[r²SCAN] LaAg(IO3)4 (Cc, No. 9): electronic contribution to the dielectric constant = 3.99